Computed values

With r2SCAN meta-GGA, we obtain for MoPt₃ (No. 221) (remark: doubtful: it includes the strain energy of another functional's geometry) an enthalpy of formation of -0.15 eV atom⁻¹.
Calculations on ordered YSn₀.₅Ge₀.₅ (No. 38) (3 + 3 superlattice) with DFT-LDA yield a D(E) averaged from about 0.4 eV below to about 0.4 eV above EF of 0.549 states/eV per atom.
With PBEsol+DMFT, we obtain for Ti2SnP (P63/mmc) a calculated energy band gap of 0.00 eV.
Calculations on Ir₃SiGe (No. 13) (2 + 2 superlattice) with r2SCAN meta-GGA yield a D(E) averaged from about 0.4 eV below to about 0.4 eV above EF of 0.222 states/eV per atom.
Calculations on TiMoMgC (No. 186) with HSE06 hybrid DFT yield a calculated energy band gap of 0.00 eV.
Calculations on Zr₃Sn (No. 194) with r2SCAN meta-GGA yield a D(E) averaged from about 0.4 eV below to about 0.4 eV above EF of 0.877 states/eV per atom.
With DFT (PBEsol), we obtain for HfGaSn₂ (No. 139) an average volume per atom of 20.9 Å³ per atom.
When CuInSe2 (I-42d) is measured, the formation enthalpy is -200 kJ/mol. With DFT (PBEsol), we obtain for chalcopyrite CuInSe2 (I-42d) an enthalpy of formation of -0.41 eV atom⁻¹.
With r²SCAN+rVV10, we obtain for ordered InAsTe₀.₅S₀.₅Se₂ (No. 156) (1 + 1 superlattice) a mass density of 5.700 g/cm3, a mean nearest-neighbour (NN) spacing of 2.686 angstrom, a cell parameter a of 3.905 angstrom, a unit-cell edge length c of 18.86 angstrom, a mean interatomic distance between sulfur and its 6 nearest neighbouring atoms of 2.797 angstrom and a mean interatomic distance between tellurium and its 6 nearest neighbouring atoms of 3.007 angstrom.
Calculations on LaFePdSb₂ (No. 129) with optB88-vdW (remark: doubtful: it includes the strain energy of another functional's geometry) yield an enthalpy of formation of -0.51 eV atom⁻¹.
With r2SCAN meta-GGA, we obtain for NaCuZrS3 (Cmcm) an average volume per atom of 19.5 Å³ per atom.
Calculations on Nb₅RuSiGe (No. 25) (1 + 1 superlattice) with MACE-MPA-0 (machine-learned potential) yield a Debye temperature ΘD from the average sound velocity of 401.2 K.